Calculated properties

- bare wz-ZnO(101̄0), top Zn atom (originally bonded to 3 O) carrying 2 Cl and 2 PEt3 (the surface has 2 H on its O atoms), 1.34 nm² cell: r2SCAN+rVV10 net Bader charge on the Zn atom 1.00 e, sum of the Bader charges of the ligands -0.89 e, outward displacement Δz of the zinc atom 2.43 Å, minimum Zn-surface bond length 1.95 Å, number of remaining Zn–surface bonds 1